First-principles data

Crystal; Theory; Remark; Result
P-3m1 PtSe2(0001) on P63/mmc InGaO3(0001); r2SCAN+rVV10 with HSE06 band edges; this method failed a lab check: a barrier's change between two metals on one substrate; "φ_Bn 0.61 eV; φ_Bp 2.69 eV"
C2/c tantalum pentoxide (111) with a P6₃mc cadmium sulfide (11-20) overlayer; r2SCAN+rVV10 with HSE06 band edges; -; "hole barrier from CdS into Ta₂O₅ 1.42 eV; electron barrier from Ta₂O₅ into CdS -1.07 eV"